Simulation summary

## Mo (#229), complex of an interstitial H atom and a substitutional S_Mo defect, 108-site cell, 2.95 Å separation, no common host neighbours, H with 4 Mo neighbours
r²SCAN results
off-center displacement of S: 0.32 Å